First-principles data

Compound & Space group & System & Method & Result \\
\hline
intermetallic Sc$_3$Ru$_2$PdIn$_3$ & #189 & - & HSE & average DOS within approximately ±0.2 eV of the Fermi level 0.637 states/eV per atom \\
PbFAt & - & Ge substitutional on Pb (GePb) in a sheet, 1 out of 8 & GGA-PBEsol & substitution energy 1.24 eV \\